Gd2UO3N2 (space group R-3m); r2SCAN; maximum magnetic moment on an individual atom 6.83 μB; magnetic polarization J 0.00 T; energy by which FM order is favored over the best competing order -4 meV per magnetic atom